Calculated properties

Ta self-diffusion along the Σ5 (210)[001] symmetric tilt grain boundary in bcc Ta was studied in PBEsol (remark: the same calculation in r2SCAN missed its lab check), where its vacancy formation energy of Ta equals 0.92 eV and its self-interstitial formation energy in Ta equals 1.01 eV.